DFT results

PBEsol+SOC gives AlB2-type CrB2 [P6/mmm] (+3% biaxial strain in the (0001) plane, other dimensions held) a net spin moment of 0.24 μ_B/atom.

LDA predicts that cubic Sr2FeCrSe6 [Fm-3m, No. 225] has a net spin moment of 0.58 μ_B/atom.